Calculated properties

Compound  Case  Method  Remark  Quadrupole coupling eQVzz/h of ¹¹⁵In [MHz]  Field-gradient asymmetry η  Net spin on the atom (in its Voronoi cell) [electrons]  Net p spin on the atom (in its PAW sphere) [electrons]  Net d spin on the atom (in its PAW sphere) [electrons]
c-In2O3  As replacing O, charge +2, spin 1/2, about C1 symmetry, nucleus: In with 5 O at 2.09 to 2.24 Å and 1 As at 2.76 Å, 2.76 Å from the atom with the most spin  HSE06  this charge is never the stable one  227  0.21  0.042  0.010  0.012